DFT results

Task: estimate the r2SCAN+rVV10 result for a rearranged form of amorphous Al2O3 with OH, after replacing 1.8 OH per nm² by Br (1.11 nm² cell) (remark: a rebuilt layer, which a real surface needn't reach; one patch of a glass that a learned potential made).
Answer: E_vac(modified) − E_vac(unmodified), each relative to the potential deep in the slab 1.44 eV

Q: What does harmonic transition-state theory on r2SCAN+rVV10//rev-vdW-DF2 give for the reaction cyclo[C(CHCH3)CHCHCHCHCH]* → cyclo[C(CHCH2)CHCHCHCHCH]* + H* on Ru(0001) precovered with 2.0 CN per nm² (1.02 nm² cell) (remark: the same calculation in rev-vdW-DF2 missed its lab check on clean surfaces' barriers)?
A: The log₁₀ of the forward rate constant k_f (s⁻¹) at 200 °C is 6.3, the log₁₀ of the forward rate constant k_f (s⁻¹) at 300 °C is 7.4, the log₁₀ of the forward rate constant k_f (s⁻¹) at 400 °C is 8.3 and the log10 of the reverse reaction rate per site in s⁻¹ at unit coverages and 300 °C is 2.8.

Task: estimate the HSE06+rVV10 on r2SCAN+rVV10 geometries result for one Pd atom on substrate-free monolayer 1H-WSe2 with one vacant W site (remark: the same calculation in r2SCAN+rVV10 missed its lab check).
Answer: binding energy at the most stable site, relative to the free atom (positive = bound) 6.17 eV, E_TS − E_free atom for penetration through the sheet -6.13 eV, energy at the global minimum site vs. adatom on the pristine sheet -4.29 eV and transition-state energy for passing through the sheet, relative to an adatom on the pristine sheet -4.24 eV

Q: What does B3LYP-D4/C-PCM with no outer waters give for [ZrCl3(H2O)4]⁺ in aqueous solution (pentagonal bipyramidal, singlet)?
A: The distance from the most positive H to its bonded O atom is 0.973 angstrom, the vibrational zero-point energy is 269.3 kJ mol⁻¹ and the zirconium coordination number (CN) is 7.